Simulation summary

With DFT-PBEsol, we obtain for Na2Te (Fm-3m) (remark: doubtful) an isotropic average of the lattice thermal conductivity tensor at room temperature of 3.698 W/(m K) and an orientation-averaged phonon thermal conductivity at room temperature for isotopically pure material of 3.734 W/(m K).
With PET-OMAD-S (machine-learned potential), we obtain for delafossite copper indium oxide (at 6 GPa) an isotropic average of the lattice thermal conductivity tensor at room temperature of 10.78 W/(m K), a 300 K lattice thermal conductivity (LTC) transverse to the c axis of 10.30 W/(m K), a c-axis component of the lattice thermal conductivity tensor at room temperature of 11.72 W/(m K) and an orientation-averaged phonon thermal conductivity at room temperature for isotopically pure material of 10.85 W/(m K).